compound	symmetry	case	theory	average nearest-neighbor outward relaxation at the defect site [Å]	displacement d_max of the most displaced host atom [Å]
TiSiC2	P3m1	neutral Si vacancy, 36-atom cell	DFT (PBE)	0.289	0.398